Calculated properties

Ag2NiCu2Al5 (Cm, monoclinic); MACE-MPA-0 (machine-learned potential); E_form: -0.20 eV atom⁻¹
LiAg2PCl6 (R3, rhombohedral); SevenNet-0+D3(BJ) (machine-learned potential); E_form: -0.86 eV atom⁻¹
Pb4SSe2Te (R3m, rhombohedral); DFT (LDA); E_form: -0.52 eV atom⁻¹
NbSn4S6Se4 (P3m1, trigonal); HSE06+D3(BJ); E_form: -0.62 eV atom⁻¹
CsAgZnSe2 (Cmme); DFT-r2SCAN; E_form: -0.88 eV atom⁻¹
brownmillerite Sr2In2O5 (Ima2, orthorhombic); DFT-PBEsol; E_form: -2.20 eV atom⁻¹
C4H6 (C2/m, monoclinic); HSE06+D3(BJ) (remark: doubtful: it includes the strain energy of another functional's geometry); E_form: 0.04 eV atom⁻¹
Na3LiAl4C4 (P-6m2); PET-OMAD-S (machine-learned potential); E_form: 0.22 eV atom⁻¹
NbAg (P4/mmm, tetragonal); LAK; E_form: 0.40 eV atom⁻¹
Ag2CdGeSe2Te2 (Fmm2); AM05 (remark: doubtful: it includes the strain energy of another functional's geometry); E_form: -0.19 eV atom⁻¹
HfV2N (Cmmm); DFT-PBEsol; E_form: -0.88 eV atom⁻¹
HfCo2Ni2In3 (P-4m2, tetragonal); DFT-r2SCAN; E_form: -0.19 eV atom⁻¹
Fe3Al2Si4 (Cmcm); DFT-HSE06; E_form: -0.02 eV atom⁻¹
BiTe2 (C2/m, monoclinic); r2SCAN+rVV10 (remark: doubtful: it includes the strain energy of another functional's geometry); E_form: -0.16 eV atom⁻¹
CoNiAs (Pnma, orthorhombic); OFR2; E_form: -0.21 eV atom⁻¹
Ti5Se4 (I4/m, tetragonal); SevenNet-0 (machine-learned potential); E_form: -1.10 eV atom⁻¹
HgPb4Se4Te (I4mm); DFT-PBEsol; E_form: -0.38 eV atom⁻¹
SnTa2S2Se4 (P3m1, trigonal); r2SCAN+D3(BJ); E_form: -0.69 eV atom⁻¹
Sc4PdCu2Ga (R-3m, rhombohedral); DFT (LDA) (remark: doubtful: it includes the strain energy of another functional's geometry); E_form: -0.53 eV atom⁻¹
LaLuSi2 (Amm2, orthorhombic); DFT-PBEsol; E_form: -0.75 eV atom⁻¹
V2IrNi2Si4 (P3m1); PET-OMat-S (machine-learned potential); E_form: -0.24 eV atom⁻¹
RhSb3Se3S5 (Cm, monoclinic); r2SCAN+rVV10; E_form: -0.33 eV atom⁻¹
Ti2FeIr2CuGa2 (P-4m2, tetragonal); BEEF-vdW; E_form: -0.52 eV atom⁻¹
Y5Si3 (P6_3/mcm, hexagonal); DFT-PBEsol; E_form: -0.77 eV atom⁻¹
tetragonal perovskite SrHfO3; MS0; E_form: -3.59 eV atom⁻¹ [expt.: SrHfO3 (monoclinic): formation enthalpy = -1783.6 kJ/mol (298 K)]
YTaBi2O8 (Immm, orthorhombic); SevenNet-0 (machine-learned potential); E_form: -2.10 eV atom⁻¹
Fe4IrPdSi2 (P-4m2, tetragonal); DFT-r2SCAN; E_form: -0.29 eV atom⁻¹
Rb2SiSb2 (Ibam); DFT-r2SCAN; E_form: -0.42 eV atom⁻¹
LiAlTiSe4 (I-4, tetragonal); optB88-vdW; E_form: -1.09 eV atom⁻¹
Mg2CdHgSeTe3 (Pm, monoclinic); MACE-MPA-0 (machine-learned potential); E_form: -0.66 eV atom⁻¹
ordered SnS0.2Te0.8 (R-3m, rhombohedral); DFT-PBEsol; E_form: -0.31 eV atom⁻¹
La2Fe4RhB4 (Fmmm); MACE-MPA-0 (machine-learned potential); E_form: -0.37 eV atom⁻¹